formula; space group; system; theory; remark; result; measured
Mg2YSbO6; R3; -; HSEsol; -; "calculated Eg (direct) 5.464 eV; hole effective mass mh* harmonically averaged over directions 3.290 mₑ"; -
Mg2IrRhZn4; Amm2; -; r²SCAN+D3(BJ)-ATM+SOC; -; near-Fermi-level density of states (DOS, window half-width ≈ 0.2 eV) 0.314 states/eV per atom; -
Mo4Co3Pt3; P3m1; -; r²SCAN; -; formation energy per atom 0.10 eV/atom; -
V6WPd; Pmmm; -; r²SCAN; -; volume 13.7 Å³ per atom; -
GaP (gallium monophosphide); Pa-3; -; PBEsol; -; "Hill-averaged shear modulus GH 57.82 GPa; Hill-averaged Young's modulus 140.3 GPa; elastic stiffness c11 156.2 GPa; elastic stiffness c12 44.16 GPa; elastic stiffness c44 59.07 GPa"; GaP (F-43m): shear modulus = 56.5 GPa, Young's modulus = 140 GPa
Ca3ZnO; Pm-3m; -; PBEsol; without LO-TO splitting; highest-frequency Γ mode without LO–TO splitting 277 cm⁻¹; -
Hf6MnAsP; P-6; ferromagnetic (10-11) planes stacked antiferromagnetically; PBEsol; -; volume 17.8 Å³ per atom; -
CaCoPdGe2; I-4m2; -; r²SCAN; -; volume 17.6 Å³ per atom; -